Computed values

compound & case & theory & remark & IR band intensity per simulation cell (sum over both field directions parallel to the surface) [km/mol] \\
\hline
OH-terminated α-cristobalite SiO₂(101) with 4.9 single Si-OH groups per nm² & band of the torsion of OH bonded to Si (one mode per cell) at the reacting site before the step O-HfI3* + H → O-HfI2* + HI (earlier: HfI4 binds at O-H and loses I as HI), 1.6 nm² cell & DFT (PBEsol) & not checked against measurements; rough, from few k-points & 81 \\
bare (0001) surface of β-Si₃N₄ & band of the rock of CH3 bonded to Si (the 3rd highest in wavenumber of 3 such; one mode per cell) at the reacting site after the step SiMe3(NMe2) → SiMe3* + NMe2*, 1.5 nm² cell & DFT (PBEsol) & not checked against measurements; the product may have lower forms; rough, from few k-points & 32 \\